DFT results

Formula	System	Method	Remark	Net Mo growth per cycle (200 °C) [atoms/nm²]	Net Mo growth per cycle (300 °C) [atoms/nm²]
thermal ALD of Mo on Mo(321) using MoF6 and H2	doses: 10 Pa for 2 s then 100 Pa for 10 s, with 5 s purges	a mean-field microkinetic model on rev-vdW-DF2 (worse than guessing on published processes)	this model missed its lab check; every site acts as a step edge in the model; no growth of Mo; that may be false, as this functional puts deposition too far uphill	0.00	0.073